HfZrCr6N8 in Fmmm was studied in DFT-PBEsol (remark: not the ground state), where its density of states N(E) averaged over approximately EF ± 0.4 eV equals 0.629 states/eV per atom, its spin polarization around the Fermi energy equals 51.53 % and its max. atomic spin moment ms equals 2.528 μ_B. Within DFT (LDA), MoAs in Cmcm (on the lattice of NbAs) is found to have a density of states N(E) averaged over approximately EF ± 0.4 eV of 0.825 states/eV per atom. Nb2Pt2Se5Te3 in P3m1 was studied in DFT-HSE06, where its density of states N(E) averaged over approximately EF ± 0.4 eV equals 0.361 states/eV per atom. PbRhHf in Pnma was studied in N12, where its density of states N(E) averaged over approximately EF ± 0.4 eV equals 0.584 states/eV per atom. Ti₄HfSe₁₀ in P-3m1 was studied in r2SCAN+rVV10, where its density of states N(E) averaged over approximately EF ± 0.4 eV equals 0.276 states/eV per atom. Within WC, VPd3 in Pm-3m (spins up-up-down-down) is found to have a density of states N(E) averaged over approximately EF ± 0.4 eV of 1.196 states/eV per atom, a max. atomic spin moment ms of 1.164 μ_B and a relative energy (FM start = 0) of 85.31 meV per V atom. Zr₆CN₅ in C2/m (uniaxial strain ε = -2% along [010]) was studied in revTPSS, where its density of states N(E) averaged over approximately EF ± 0.4 eV equals 0.281 states/eV per atom. Hf₃In₂YC₅N in P1 was studied in WC, where its density of states N(E) averaged over approximately EF ± 0.4 eV equals 0.390 states/eV per atom. PdSc in Cmmm was studied in DFT-PBEsol (remark: doubtful: it relaxed to a cell whose proportions differ from the given one's by over 8%), where its density of states N(E) averaged over approximately EF ± 0.4 eV equals 0.722 states/eV per atom. Within DFT-PBEsol, Sc4TeS2 in Cmcm (+0.5% biaxial strain in the (010) plane) is found to have a density of states N(E) averaged over approximately EF ± 0.4 eV of 0.599 states/eV per atom, a strain energy of 0.305 meV/atom and a mean biaxial stress (tension positive) of 0.510 GPa. Within DFT (LDA), MoWSn₂Se₈ in P3m1 (at the lattice parameters of Sn₂WMoS₈) is found to have a density of states N(E) averaged over approximately EF ± 0.4 eV of 0.299 states/eV per atom. Within DFT-r2SCAN, NiFe₁₃ in Amm2 (-0.75% (100) biaxial strain) (remark: doubtful: it relaxed to a cell whose proportions differ from the given one's by over 8%) is found to have a density of states N(E) averaged over approximately EF ± 0.4 eV of 0.738 states/eV per atom, a spin polarization around the Fermi energy of -64.70 %, a max. atomic spin moment ms of 2.908 μ_B, a strain energy of 1.687 meV/atom and a mean biaxial stress (tension positive) of -2.932 GPa. Within DFT-PBEsol, Pd₉Mn₂Zr in P4/mmm is found to have a density of states N(E) averaged over approximately EF ± 0.4 eV of 0.743 states/eV per atom, a spin polarization around the Fermi energy of 11.21 % and a max. atomic spin moment ms of 3.816 μ_B. Within PBEsol+SOC, Pt₂LaGe₂ in I4/mmm is found to have a density of states N(E) averaged over approximately EF ± 0.4 eV of 0.637 states/eV per atom. Within DFT (LDA), Nb₂WTaS₈ in P3m1 is found to have a density of states N(E) averaged over approximately EF ± 0.4 eV of 0.523 states/eV per atom. V₃TaB₄ in P-1 was studied in BEEF-vdW, where its density of states N(E) averaged over approximately EF ± 0.4 eV equals 0.323 states/eV per atom. NiCo₁₀Fe in Pmm2 was studied in DFT-r2SCAN, where its density of states N(E) averaged over approximately EF ± 0.4 eV equals 0.794 states/eV per atom, its spin polarization around the Fermi energy equals -66.25 % and its max. atomic spin moment ms equals 2.744 μ_B. Within AM05, Zr3Ta5Si8 in Pm is found to have a density of states N(E) averaged over approximately EF ± 0.4 eV of 0.480 states/eV per atom. In₂Sn₃Se₆ in P-31m was studied in SOGGA, where its density of states N(E) averaged over approximately EF ± 0.4 eV equals 0.214 states/eV per atom. Within r2SCAN+rVV10, SnNi₁₄Mn in P4/mmm is found to have a density of states N(E) averaged over approximately EF ± 0.4 eV of 1.000 states/eV per atom, a spin polarization around the Fermi energy of -63.86 % and a max. atomic spin moment ms of 3.719 μ_B. Within WC, Sc₂Sr₄C in I4₁/amd is found to have a density of states N(E) averaged over approximately EF ± 0.4 eV of 1.987 states/eV per atom. Within WC, Cu₂Au₈Mn in C2/m (+1.5% (100) biaxial strain) is found to have a density of states N(E) averaged over approximately EF ± 0.4 eV of 0.311 states/eV per atom, a spin polarization around the Fermi energy of -8.09 % and a max. atomic spin moment ms of 4.145 μ_B. Within DFT-HSE06, SnVTeS₂Se in Cm is found to have a density of states N(E) averaged over approximately EF ± 0.4 eV of 0.200 states/eV per atom, a spin polarization around the Fermi energy of 5.57 % and a max. atomic spin moment ms of 1.573 μ_B. SrCo2GeP in Fmm2 (I4mm order) was studied in DFT (LDA), where its density of states N(E) averaged over approximately EF ± 0.4 eV equals 0.653 states/eV per atom. Within LDA (VWN)+SOC, In₂Pd in I4/mcm is found to have a density of states N(E) averaged over approximately EF ± 0.4 eV of 0.401 states/eV per atom. Within DFT-HSE06, FePd5Sb in P4/mmm (-2.25% uniaxial strain along [110], other dimensions held) is found to have a density of states N(E) averaged over approximately EF ± 0.4 eV of 0.199 states/eV per atom and a max. atomic spin moment ms of 3.924 μ_B. In₄Au₅AgSb₄ in P-1 (pressure: 1.5 GPa) was studied in DFT-r2SCAN, where its density of states N(E) averaged over approximately EF ± 0.4 eV equals 0.361 states/eV per atom. In₂Co in Fddd (uniaxial strain ε = -0.75% along [001]) was studied in r2SCAN+SOC (remark: doubtful: the average over energy may be far from the value at the Fermi level itself, and can even change the other way), where its density of states N(E) averaged over approximately EF ± 0.4 eV equals 0.862 states/eV per atom. Within DFT-HSE06, Ni₂Sc₂Ge₃ in Cmcm (biaxially strained by -1.5% in the (001) plane, cell otherwise fixed) is found to have a density of states N(E) averaged over approximately EF ± 0.4 eV of 0.326 states/eV per atom. AlFe₃Y₂ in R-3m was studied in optPBE-vdW, where its density of states N(E) averaged over approximately EF ± 0.4 eV equals 0.934 states/eV per atom and its max. atomic spin moment ms equals 1.768 μ_B. Within DFT-r2SCAN, Cu₇CdO₈ in P3m1 (-0.5% (0001) biaxial strain) is found to have a density of states N(E) averaged over approximately EF ± 0.4 eV of 1.022 states/eV per atom, a strain energy of 0.289 meV/atom and a mean biaxial stress (tension positive) of -0.704 GPa. Within r2SCAN+rVV10, Cr₄V₂C₃N₃ in P3m1 is found to have a density of states N(E) averaged over approximately EF ± 0.4 eV of 0.369 states/eV per atom.